{"compound": "SrMg2Cu2Sn2", "space_group": "R-3m, no. 166", "system": "In replacing Mg, 1 in 8", "method": "DFT-LDA", "electronic density of states near the Fermi level (within about 0.4 eV) [states/eV per atom]": 0.264}
{"compound": "In3GaSb4", "space_group": "Pm-3m", "method": "SevenNet-0 (machine-learned potential)", "compression modulus [GPa]": 48}
{"compound": "NbMoC2", "space_group": "P-62m, no. 189", "method": "SevenNet-l3i5 (machine-learned potential)", "v_t (polycrystal) [km/s]": 4.442, "Debye characteristic temperature from elastic data [K]": 660.5}
{"compound": "InGaS2(010) slab", "space_group": "P21/m, no. 11", "system": "5.5 Å film", "method": "r2SCAN meta-GGA", "conduction band minimum below the vacuum level [eV]": 3.5}